Calculated properties

formula  system  functional  remark  C_Q(¹⁷O) [MHz]  quadrupole asymmetry parameter η
low-density a-InGaZnO₄ (ρ = 4.75 g/cm³)  O atom (bonded to 3 In and 1 Ga; 3.37 Å from the defect) at an O vacancy holding one H (charge -1; as H on metal; the missing O was bonded to 2 In and 1 Zn; nearest metals In at 1.4 Å, In at 2.4 Å, Zn at 2.6 Å, Ga at 3.1 Å and In at 3.7 Å)  r2SCAN meta-GGA  such values missed their lab check; a learned potential made the glass; metals trap two of the electrons, and in HSE06 such forms are almost never as stable as charge +1  2.49  0.43